Crystal  Symmetry  Case  Theory  Remark  Result
the reaction SiCl3F* → SiCl2F* + Cl* on Si-terminated PtSi(011) (axes b < a < c)  -  -  RPBE//rev-vdW-DF2  -  saddle-point energy with respect to the gaseous reactant 0.89 eV
W substituting for Al at the Σ3 (112)[1-10] symmetric tilt grain boundary in CsCl-type RuAl  -  one solute atom per 0.87 nm²  DFT (r2SCAN)  not checked against measurements; the host has moments that may be an artifact  Rice-Wang strengthening energy per solute atom (positive = strengthening, negative = embrittling), solute in its most stable site on either fracture surface 0.30 eV; change in work of separation per unit area (solute at its most stable site on either fracture surface) 0.06 J/m2; ΔE_seg,surf vs substitutional site in bulk RuAl, most stable site on either fracture surface, negative if bound 0.04 eV
gas-phase reaction e + NbH5 → NbH4⁺ + H + 2e with rearrangement of the fragment ion  -  -  r2SCAN-D4//ωB97X-D3(BJ)  not checked against measurements  thermochemical threshold Eth(0 K) 10.16 eV
m-phase HfO2 (P21/c) containing lanthanum at 3.12% and niobium at 3.12% of all cations  -  fully relaxed, single Hf30LaNbO64 SQS  DFT (r2SCAN)  not checked against measurements  energy above the polar orthorhombic phase (Pca2_1) -50.5 meV per formula unit
F–Si(100)(2×1) with one Si–F bond per dimer atom  -  surface F atom (bonded to Al of the adsorbate; 1.0 Å below the adsorbate-free surface's top heavy atom) beside reacted AlMe3 (split into C2H6AlF (with F from the slab, on F) and CH3 (on Si)), areal coverage of 0.85 per square nanometer  r2SCAN on r2SCAN+rVV10 geometries  other products may be lower  initial-state Bader charge of F (no core hole) -0.88 e; Bader charge of F with the core hole (hole charge included) -0.07 e
monoclinic HfO2  -  magnesium-on-hafnium substitution complexed with the oxygen vacancy, charge -1, spin 1/2, on the O site with 3 Hf at a mean 2.08 Å, about C1 symmetry, nucleus: O with 3 Hf at 2.05 to 2.11 Å, 2.11 Å from the atom with the most spin  hybrid DFT (HSE06)  -  p-projected spin magnetization within the atom's PAW sphere 0.008 electrons
O_i in a-In-Zn-O (In:Zn = 1:3)  -  at a site where it rests at charge 0 as a peroxide ion, with O bonded to Zn at 2.12 Å, In at 2.16 Å, and O bonded to Zn at 1.99 Å, Zn at 2.04 Å, Zn at 2.13 Å, Fermi level at the conduction band minimum, against ½O2  DD-PBE0  a learned potential made the glass; not checked against measurements, and a related check on crystals missed; one site in one model  defect formation energy, q = 0 0.70 eV; defect formation energy, q = -2 -1.23 eV
rutile TiO2 with 2 La for Ti and 2 interstitial Li in 8 formula units  -  lowest arrangement found, stress-free, space group Ima2  HSE06 on r2SCAN+rVV10 geometries  not checked against measurements  theoretical energy band gap 4.3 eV
In2O3 in the amorphous state  -  O atom (bonded to 3 In; 3.43 Å from the defect) at an O vacancy holding two H (charge +2; as one H on metal and a hydroxyl; the missing O was bonded to 4 In; nearest metals In at 1.9 Å, In at 2.2 Å, In at 2.3 Å, In at 2.5 Å and In at 3.7 Å)  DFT (r2SCAN)  such values missed their lab check; a learned potential made the glass  nuclear quadrupole coupling constant C_Q of ¹⁷O 4.92 MHz; EFG asymmetry parameter η 0.72
pyrrole adsorbed on bare θ-TaN(0001), ending in Ta  -  molecular adsorption, coverage 1.12 nm⁻²  r2SCAN+rVV10  the surface is metastable, as it has a lower form  deformation energy of the surface 0.15 eV; adsorbate preparation energy 4.70 eV; adsorbate-surface interaction energy relative to the deformed fragments -8.70 eV; adsorption energy contribution from nonlocal vdW correlation -0.60 eV
STHs (O-O peroxide defect, q = +2) in a-In-Zn-O (In/Zn = 2/1)  -  on atoms within a few Å of an O site at the top of the valence band, originally bonded to Zn at 1.90 Å, Zn at 1.91 Å, Zn at 1.98 Å, Zn at 2.11 Å, Fermi level at the conduction band minimum, against the perfect film  HSE06 (relaxed in HSE06)  a learned potential made the glass; not checked against measurements, and a related check on crystals missed; one site in one model  defect formation energy, q = +2 2.65 eV
3-atom Co cluster on Ru(0001), with a full layer of H in fcc hollows  -  most stable isomer identified, with any surface reaction  RPBE  the same calculation in r2SCAN+rVV10 missed its lab check; it reacts with the surface, and a lower structure may well be missing  Eb/n relative to isolated adatoms (positive = attractive) 0.83 eV; excess energy per atom relative to the bulk metal 1.00 eV; binding energy per atom relative to free atoms (positive = bound) 3.35 eV
tetragonal (P42/nmc) ZrO2:La with La at a cation-site fraction of 6.25% and compensating V_O at an O-site fraction of 1.56%  -  polar-phase (111) in-plane lattice, ε∥ = -3%, this phase in its lowest-energy epitaxial orientation, single quasirandom Zr30La2O63 supercell  r2SCAN+rVV10  the tetragonal cell is distorted, and is tetragonal only on average  mean Bader charge on La atoms 2.16 e; mean Bader charge on Zr atoms 2.68 e; mean Bader charge on O atoms -1.34 e
ion-pair production in the gas phase (e + Sb(CF3)Cl2 → Sb(CF3)Cl⁺ + Cl⁻ + e)  -  -  PBE0-D3(BJ)//ωB97X-D3(BJ)  not checked against measurements  thermochemical threshold Eth(0 K) 8.54 eV
zb-ZnO:Be with Be on 16.7% of cation sites  -  fully relaxed, single Zn40Be8O48 SQS  DFT (r2SCAN)  not checked against measurements  relative energy with respect to the wurtzite phase 13.7 meV per formula unit
gas-phase dissociative electron attachment e⁻ + Ru(EtCp)Et(CO) → RuEt(CO)⁻ + EtCp  -  -  ωB97M-V//ωB97X-D3(BJ)  not checked against measurements; a ground state's spin is unsure  thermochemical threshold Eth(0 K) 3.42 eV
methylated a-SiO2 representing SiOCH, with surface densities of 2.8 nm⁻² for Si-CH3 and 1.4 nm⁻² for OH  -  reaction O-H* + Ru(EtCp)2 → O-Ru(EtCp)* + EtCpH (Ru(EtCp)2 = bis(ethylcyclopentadienyl)ruthenium) at a full inhibitor layer of (diethylamino)trimethylsilane (bound by SiMe3(NEt2) + H* → SiC3H9* + C4H11N; 0.7 per nm²), surface cell area 1.45 nm²  r2SCAN+rVV10  one patch of a glass that a learned potential made; the slab may have a lower form  TS bond length of the reacting H–C pair 1.36 Å; TS bond length of the reacting Ru–O pair 2.14 Å; TS bond length of the reacting O–H pair 1.26 Å; reacting Ru-C distance at the transition state, shortest of 5 2.16 Å; longest reacting Ru–C distance at the TS (of 5) 3.00 Å
reactant complex of the gas-phase reaction Hf(N(CH3)2)4 + cyclo[NHSiH2NHSiH2] → Hf(cyclo[NSiH2NHSiH2])(N(CH3)2)3 + HN(CH3)2  -  singlet; second reactant: a molecular model of a silazane ring of two Si; surface modeled: silicon nitride  ωB97X-D3(BJ)  -  additional inter-reactant Hf–Si bond distance 2.85 Å; Hf–Si Mayer BO (additional inter-reactant bond) 0.20; additional inter-reactant Hf–H bond distance 2.37 Å; Hf–H Mayer BO (additional inter-reactant bond) 0.17; additional inter-reactant N–Si bond distance 1.96 Å; N–Si Mayer BO (additional inter-reactant bond) 0.70
Si on Ti's site in amorphous Ti47N33O20  -  mean over sites  RPBE on r2SCAN geometries  not checked against measurements; a learned potential made the glass; some hops differ from the host atom's; sites were chosen for an easy hop of the host's atom  solute–vacancy binding energy for an adjacent Ti vacancy (positive = attraction) 0.63 eV; ΔEa vs Ti self-diffusion, vacancy hop (barrier difference − binding) -0.78 eV
dissociative electron ionisation of an isolated GeH2 molecule into GeH⁺, atomic hydrogen and 2 outgoing electrons  -  -  PBE0-D3(BJ)//ωB97X-D3(BJ)  not checked against measurements  thermochemical threshold Eth(0 K) 10.65 eV
an isolated pair of neutral Al and W atoms  -  lowest electronic state found, relative to the separate atoms  scalar-relativistic MP2  not checked against measurements; lacks spin-orbit coupling, which matters here  E_int at R = 0.9 Å 179.1 eV; E_int at R = 1 Å 115.7 eV; E_int at R = 1.1 Å 74.48 eV; E_int at R = 1.2 Å 47.89 eV; E_int at R = 1.3 Å 31.08 eV; E_int at R = 1.4 Å 20.39 eV
gaseous GaMe2(OCH2CF3)⁺  -  doublet, cation of: dimethyl(2,2,2-trifluoroethoxo)gallium  ωB97X-D3(BJ)  -  zero-point energy correction 3.220 eV
CoSi2  Fm-3m  free-standing 1.84 nm thick (111) film, 18 atomic layers, both faces Si-terminated and cut 0.77 Å above the next Co layer, with 8.2 O atoms/nm² adsorbed in an ordered layer on the top face, 300 K, current along [1-21]  PBEsol on rescaled r2SCAN geometries  not checked against measurements  ballistic electrical conductance per unit transverse length 17.5 G₀/nm; specific ballistic conductance Gb/A 0.737 ×10¹⁵ S/m²; area-normalized ballistic conductance relative to bulk 0.900; electrical conductivity normalized to the bulk value for the same constant relaxation time 0.672; ballistic conductance normalised by that of the bare film for the same transport direction 0.908
Cu  Fm-3m  cleavage through a sheet of Pt on Cu sites in the (111) plane, 4.52 Pt per nm² or 1 per 4 primitive cells of the plane, neutral cell, cut between atomic planes 2.06 Å apart  DFT (r2SCAN)  not checked against measurements  change in unrelaxed cleavage energy per Pt atom with respect to the pristine crystal -0.11 eV; critical cleavage stress σc for rigid separation 22.3 GPa; peak traction change Δσ_max/σ_max,0 relative to the pure crystal 0.4 %